{"compound": "clean m-HfO2(001)", "system": "surface Hf atom (bonded to 6 O; 0.8 Å below the adsorbate-free surface's top heavy atom) beside intact adsorbed HCOOH, surface concentration Γ = 0.95 nm⁻²", "method": "r2SCAN on r2SCAN+rVV10 geometries", "remark": "the surface is metastable, as it has a lower form; at best metastable, as a reacted form is lower; a bond of the surface opens", "ground-state partial charge on Hf from Bader analysis [e]": 2.65, "q_Bader(Hf) with the core hole (hole charge included) [e]": 2.79}
{"compound": "tetragonal P42/nmc HfO2 with Na substituting 6.25% of the cation sites and charge-compensating vacancies on 4.69% of the O sites", "system": "σ = 0, single SQS configuration, Hf30Na2O61", "method": "HSE", "remark": "the same calculation in r2SCAN+rVV10 missed its lab check; the tetragonal cell is distorted, and is tetragonal only on average", "tr(ε^S)/3 (static, relative)": 26.6, "smallest principal component of the clamped static dielectric tensor": 23.0, "intermediate principal static dielectric constant (strain-clamped)": 24.2, "largest principal static dielectric constant at fixed strain": 32.6}
{"compound": "Zn substituting for Al near the a-Al2O3/a-In3GaZn2O8 interface", "system": "a-Al2O3 side, 5.2 Å from interface 1, site with 5 O nearest neighbors", "method": "HSE", "remark": "one site in one model", "integrated spin density in charge state 0 [Bohr magnetons]": 1, "shortest bond length of the Zn atom, to O, charge state 0 [Å]": 1.885, "Q(Zn) from IAO analysis, charge state 0 [e]": 1.59, "Hirshfeld spin moment of the O atom carrying the most spin, charge state 0 [Bohr magnetons]": 0.73}
{"compound": "gas-phase protolysis MoH2(EtCp)2 + HCOOH → MoH(EtCp)2(HCOO) + H2", "method": "r2SCAN-D4//ωB97X-D3(BJ)", "remark": "the same calculation in ωB97M-V missed its lab check on transition metals' reaction enthalpies", "enthalpy of reaction at 298 K [kJ mol⁻¹]": -35.0}
{"compound": "gas-phase dissociative electron attachment e⁻ + WMe6 → WMe5 + CH3⁻", "method": "CCSD(T)//ωB97X-D3(BJ)", "remark": "not checked against measurements", "thermodynamic threshold energy at 0 K [eV]": 1.52}
{"compound": "Si4O5N2 with an amorphous structure", "system": "reaction Si-O + HCl → Si-Cl + H-O of one molecule with one Si-O bond, at the bond site of the lowest-energy saddle point identified", "method": "r2SCAN+rVV10", "remark": "barely checked against measurements; a learned potential made the glass; probably about 0.2 eV too low, to judge by coupled cluster on molecules", "activation energy Ea from the lowest-energy pre-reaction state at the bond [eV]": 0.52}
{"compound": "indium gallium oxide (amorphous, 2 In per 1 Ga)", "system": "O atom (bonded to 4 In; 4.00 Å from the defect) at interstitial H (charge +1; as a hydroxyl; nearest metals In at 2.4 Å, In at 2.4 Å, In at 3.0 Å, Ga at 3.1 Å and Ga at 3.1 Å)", "method": "r²SCAN", "remark": "such values missed their lab check; a learned potential made the glass", "¹⁷O quadrupolar coupling constant C_Q [MHz]": 3.41, "electric field gradient asymmetry parameter": 0.58}
{"compound": "fragmentation of adsorbed Ti(CH3)Cl3 into adsorbed Ti(CH2)Cl3 and one hydrogen adatom on the Si-terminated (111) face of C54 TiSi2 precovered with chlorine at an areal density of 10.3 atoms/nm²", "system": "in-plane cell area 1.36 nm²", "method": "RPBE//rev-vdW-DF2", "remark": "the layer has a lower arrangement that the search missed; the surface itself rearranges; counts from the reactant's rearranged layer; the top may be too high, as its layer is in a higher form than the reactant's; may include a further rebuilding of the surface", "energy of the activated complex relative to the reactant in the gas phase [eV]": 2.84}
{"compound": "substitutional F at the O site in a-InGaZnO with In:Ga:Zn = 2:3:1", "system": "at an O site with original In–O bond lengths of 2.05, 2.08 and 2.11 Å", "method": "DD-PBE0", "remark": "a learned potential made the glass; not checked against measurements; one site in one model", "Fermi level, counted upwards from the conduction band minimum, at which the ion takes two electrons and parts into a neutral O vacancy and a distant ion (charge +1) [eV]": 0.05}
{"compound": "α-quartz SiO2(10-10) with 7.6 vicinal silanols per nm²", "system": "etch step (*O)2SiF2 + HCl(g) → (*O)SiClF2 + *OH (HCl breaking the Si-O back bond; once the site has reacted with 1 HF), 1.31 nm² cell", "method": "r2SCAN+rVV10", "zero-point energy term ΔZPE in the reaction barrier from the adsorbed state [eV]": 0.04, "transition-state ZPVE relative to that of the separated reactants [eV]": 0.09, "zero-point energy correction to the adsorption energy prior to reaction [eV]": 0.05, "ΔE_ZPE for forming the product from the separated reactants [eV]": 0.13}
{"compound": "2×1 reconstruction of the clean Ge(001) surface", "system": "reaction SiCl4(g) → SiCl3* + Cl* (dissociative adsorption; the two halves go to neighbouring atoms of two dimers in one row) at whichever two nearby dimer atoms give the lowest path (bare Ge and bare Ge), A = 2.56 nm² per surface cell", "method": "HSE06-D3(BJ)//r2SCAN+rVV10", "remark": "r2SCAN+rVV10 missed its lab check on barriers; a lower path may exist", "Ea (relative to the adsorbed state) [eV]": 0.41, "ΔETS with reactants at infinite separation as reference [eV]": -0.21, "reverse reaction barrier [eV]": 1.54, "overall activation energy, largest rise from any state to a later one [eV]": 0.41}
{"compound": "β-Si3N4(0001) with 6.0 NH2 and 6.0 NH per nm²", "system": "etch step (*N)SiF3 + H2S(g) → *NH + SiF3(SH)(g) (H2S breaking the last Si-N back bond; once the site has reacted with 2 HF; the site also has a dative bond), 1.50 nm² cell", "method": "r2SCAN+rVV10", "remark": "the reference surface relaxed to a lower form", "highest occupied level of the slab relative to the vacuum level before reaction [eV]": -4.98, "E_LUMO (slab, before reaction, vs. vacuum) [eV]": -0.92}
{"compound": "tantalum nitride", "space_group": "Fm-3m", "system": "randomly placed Cl atoms on N sites, N-site fraction 24%, overall site fraction 12.0/100, no phonons, direction-averaged", "method": "PBEsol + Kubo-Greenwood", "remark": "the perfect host distorts too; part may come from the host's own distortion; the lattice partly rebuilt itself on relaxing; a cell changed shape, which a film might not allow; not fully relaxed", "ρ0 [μΩ-cm]": 252, "ratio of residual resistivity ρ0 to defect content [μΩ cm per % of sites]": 21}
{"compound": "alpha-Al2O3", "space_group": "R-3c", "system": "Ta on Al's site, net spin 1 μB at charge +1 and 2 μB at charge 0", "method": "r²SCAN", "remark": "from an extrapolated curve; such barriers missed their lab check, and real ones can be far lower", "classical barrier for electron capture at charge state +1 (configuration-coordinate diagram) [eV]": 0.34}
{"compound": "step (CH3)3CNH2* → CH3C(CH2)(CH3)NH2* + H* on DMBD-precovered Ru(0001) (1.3 DMBD/nm²)", "system": "1.59 nm² cell, dmbd: 2,3-dimethylbutadiene", "method": "rev-vdW-DF2", "remark": "this method missed its lab check on clean surfaces' barriers", "forward barrier Ea,fwd, referenced to the adsorbed reactant [eV]": 0.61}
{"compound": "cubic dysprosium oxide", "system": "substitutional La on the Dy site (La_Dy), at the 8a Wyckoff position, CN = 6 (O), d_avg = 2.28 Å, growth conditions most favourable for incorporation, Δμ(La) = -7.53 eV, Δμ(Dy) = -7.83 eV, zero = pure element", "method": "r2SCAN with HSE06 band edges", "remark": "the guest's 4f shell is frozen; not checked against measurements", "defect formation energy at the valence band maximum (q = 0) [eV]": 0.21, "defect formation enthalpy with the Fermi energy at midgap [eV]": 0.21}
{"compound": "gas-phase dissociative electron attachment e⁻ + BMe2(CH2Ph) → BMe(CH2Ph) + CH3⁻", "method": "PBE0-D3(BJ)//ωB97X-D3(BJ)", "remark": "not checked against measurements", "thermodynamic threshold energy at 0 K [eV]": 4.39}
{"compound": "bilayer of PtSSe (Se-Pt-S from the bottom) on GaS midway between AbbA BaC and AbbA CbA stacking", "system": "atomic planes listed from the bottom, A/B/C for anions, layers strained to share one in-plane unit cell", "method": "HSE06-D3(BJ) on r2SCAN+rVV10 geometries", "remark": "not checked against measurements; sensitive to the layer spacing, which this method didn't relax", "stacking energy relative to AbbA BaC [meV per unit cell]": 20.96}
{"compound": "clean monoclinic ZrO2(001)", "system": "ordered monolayer of the sulfonic acid C10H5F17O3S (R-SO3H → RSO3* + H*, R = 1H,1H,2H,2H-perfluorodecyl, H* on a surface anion), 2-molecule cell, 2.48 molecules/nm²", "method": "rev-vdW-DF2", "remark": "not checked against measurements; the surface may rebuild to a lower form; includes a rearrangement of the surface", "SAM formation energy per molecule vs the unfunctionalized surface and gas-phase precursor (negative if exothermic) [eV]": -3.45, "area-normalised energy of reaction between the uncoated substrate and the vapour (negative when exothermic) [eV/nm²]": -8.6}
{"compound": "indium zinc oxide (amorphous, 1 In per 5 Zn)", "system": "O atom (bonded to 1 In and 3 Zn at 1.94 to 2.17 Å), melt-quench model no. 5, without defects", "method": "r2SCAN with semicore states", "remark": "such values missed their lab check; a learned potential made the glass", "¹⁷O quadrupolar coupling constant C_Q [MHz]": 1.94}
{"compound": "indium gallium oxide (amorphous, 1 In per 5 Ga)", "system": "In atom (bonded to 6 O at 2.08 to 2.65 Å), melt-quench model no. 3, without defects", "method": "LAK on r2SCAN geometries", "remark": "such values missed their lab check, which had only other elements; a learned potential made the glass", "indium-115 quadrupolar coupling C_Q [MHz]": -244}
{"compound": "IGZO", "space_group": "P2/m", "system": "Si–N complex (Si_Ga–N_O), ordered cations, at the O site with nearest neighbours 2 Ga + 2 Zn (d_avg = 2.03 Å), spin moment 1 μB in the +3 charge state and 0 μB in the +2 charge state", "method": "HSE", "remark": "the pair isn't bound at some charges; from an extrapolated curve; such barriers missed their lab check, and real ones can be far lower", "ΔEb for e⁻ capture (Marcus), initial charge state +3 [eV]": 0.08, "Marcus barrier for hole capture in charge state +2 [eV]": 0.14}
{"compound": "nitrogen vacancy with an added oxygen atom near the interface of SiO2 deposited on the polar faces of GaN", "system": "5.9 Å deep in GaN, interface 2, N-face (000-1) GaN/SiO2", "method": "HSE", "remark": "one site in one model; an unsure charge correction; not checked against measurements", "energy released on binding a free O atom when EF lies at the top of the GaN valence band [eV]": 6.75}
{"compound": "monoclinic (P21/c) HfO2 with Al on 9.38% of the cation sites and P on 9.38% of the cation sites", "system": "stress-free, one quasi-random Hf26Al3P3O64 cell", "method": "r2SCAN+rVV10", "volumetric mass density [g/cm^3]": 8.913, "effective polar vibrational mode frequency [1/cm]": 344}
{"compound": "amorphous In-Ga-Zn-O (In:Ga:Zn = 1:4:1)", "system": "Zn atom (bonded to 4 O; 3.28 Å from the defect) at interstitial H (charge -1; as H on metal; nearest metals In at 1.8 Å, Ga at 2.2 Å, Ga at 2.5 Å, Ga at 2.7 Å and In at 2.8 Å)", "method": "HSE06 on r2SCAN geometries", "remark": "such values missed their lab check; a learned potential made the glass; usually not the lowest form at this charge; includes a lasting rearrangement of the glass", "⁶⁷Zn quadrupolar coupling constant C_Q [MHz]": -18.8}
{"compound": "OH on Se's site in free-standing monolayer SnSe (puckered)", "method": "r2SCAN+rVV10", "remark": "not checked against measurements", "formation energy when neutral (from O2 gas, H2 gas and solid Se) [eV]": -0.84}
{"compound": "interstitial-type O defect near the boundary of non-crystalline HfO2 on non-crystalline InGa3Zn2O8", "system": "distance to interface 1 = 0.7 Å, in a-HfO2, CN(O) = 2 at q = +2, CN(Hf) = 2 and CN(Zn) = 2 at q = -2", "method": "HISS", "remark": "one site in one model; a metastable level in HSE06; includes a wider rearrangement of the stack; the same calculation in HSE06 missed its lab check", "trap energy ET − EV for the -1/-2 transition, with respect to the a-InGa3Zn2O8 valence band [eV]": 2.06}
{"compound": "ScAl", "space_group": "Pm-3m", "system": "substitutional Mn on the Al site (Mn_Al)", "method": "r²SCAN", "remark": "not checked against measurements", "solution energy of Mn relative to bulk Mn and bulk Al [eV]": 0.66}
{"compound": "bare NiAl(110) surface", "system": "Cl atom (bonded to W, and to Ni of the surface) of intact adsorbed WCl6, surface concentration Γ = 1.08 nm⁻²", "method": "PBEsol ΔSCF on r2SCAN+rVV10 geometries", "remark": "its lab check passed, but had no case like this; partly dissociated, with a bond stretched by over 18%; may be in another magnetic state; at best metastable, as a reacted form is lower", "Cl 2p3/2 binding energy (referenced to the Fermi level, calibrated to one measured line) [eV]": 198.97}
{"compound": "clean Mo(110)", "system": "band of the Si-H stretch of SiH bonded to three Mo (one mode per cell) at the reacting site before the step SiH3* → SiH2* + H* (earlier: SiH4 dissociates at its bond to H), in-plane cell area of 1.1 nm²", "method": "r2SCAN+rVV10", "remark": "such values missed their lab check in r2SCAN+rVV10", "wave number (harmonic) [1/cm]": 2198, "Morse-estimated fundamental ν01 [1/cm]": 2116, "vibrational wavenumber in the harmonic approximation with hydrogen exchanged for deuterium [1/cm]": 1582}
{"compound": "amorphous Ga-Zn oxide (Ga:Zn = 2:1)", "system": "O atom (bonded to 2 Ga; 2.69 Å from the defect) at an O vacancy with one H 2.8 Å away (charge -1; as H on metal; the missing O was bonded to 2 Ga and 1 Zn; the metals nearest to the vacant site are Ga at 1.5 Å, Ga at 1.5 Å, Zn at 2.6 Å, Ga at 3.5 Å and Zn at 3.5 Å)", "method": "r²SCAN", "remark": "not checked against measurements; a learned potential made the glass; metals trap two of the electrons; without the cell's charged background, about 0.2 eV higher per unit of positive charge; with the core hole its sign may differ", "initial-state ΔBE(O 1s) vs. the O mean in the defect-free film [eV]": -0.88, "O 1s BE shift (initial state only, same atom, defective minus pristine) [eV]": -0.11}
{"compound": "Al(C2H5)2(MeCp) adsorbed on Al-terminated D023-ZrAl3(110)", "method": "rev-vdW-DF2", "remark": "some starts fell apart, so it may be short-lived", "shortest Al(adsorbate)–Al(surface) bond length [Å]": 2.82, "d(C_ads–Al_surf), shortest [Å]": 2.37, "d_max(Al-C) within the adsorbate [Å]": 2.18, "length of the longest C-C bond within the adsorbed species [Å]": 1.54}